1. clean W(110), surface W atom (bonded to H and 10 W, and to 2 C of the adsorbate; 0.1 Å above the adsorbate-free surface's top heavy atom) beside reacted EtI (split into C2H5 (on W) and I (on W)), coverage = 0.88/nm2: PBEsol ΔSCF on r2SCAN+rVV10 geometries (remark: its lab check passed, but had no case like this; other products may be lower) core-level W 4f7/2 binding energy (from the Fermi level, calibrated to one measured line) 31.41 eV, core-level W 4f7/2 binding-energy shift (relative to the substrate's own line) 0.02 eV